- LiTiPdIn (space group F-43m): PBEsol+DMFT largest persistent d-electron local moment in the paramagnet 0.057 Bohr magnetons, largest instantaneous d-shell magnetic moment 1.693 Bohr magnetons
- TiMnRu2 (space group P4/mmm): PBEsol+DMFT largest persistent d-electron local moment in the paramagnet 3.234 Bohr magnetons, largest instantaneous d-shell magnetic moment 3.484 Bohr magnetons
- YTi5Al4 (space group P4/mmm): PBEsol+DMFT largest persistent d-electron local moment in the paramagnet 0.363 Bohr magnetons, largest instantaneous d-shell magnetic moment 1.701 Bohr magnetons, QP mass enhancement 1.302
- FePbF6 (space group R-3): PBEsol+DMFT largest persistent d-electron local moment in the paramagnet 4.440 Bohr magnetons, largest instantaneous d-shell magnetic moment 4.508 Bohr magnetons
- TaTiB4 (space group Pmmm), 1:1 superlattice: PBEsol+DMFT largest persistent d-electron local moment in the paramagnet 0.057 Bohr magnetons, largest instantaneous d-shell magnetic moment 1.558 Bohr magnetons, QP mass enhancement 1.054
- ZrNbSn (space group I4/mmm): PBEsol+DMFT largest persistent d-electron local moment in the paramagnet 0.121 Bohr magnetons, largest instantaneous d-shell magnetic moment 1.729 Bohr magnetons, QP mass enhancement 1.063
- MoWN (space group Pmmn): PBEsol+DMFT largest persistent d-electron local moment in the paramagnet 0.063 Bohr magnetons, largest instantaneous d-shell magnetic moment 1.722 Bohr magnetons, QP mass enhancement 1.062
- AgAuNi10 (space group C2/m): PBEsol+DMFT largest persistent d-electron local moment in the paramagnet 0.372 Bohr magnetons, largest instantaneous d-shell magnetic moment 1.034 Bohr magnetons, QP mass enhancement 2.459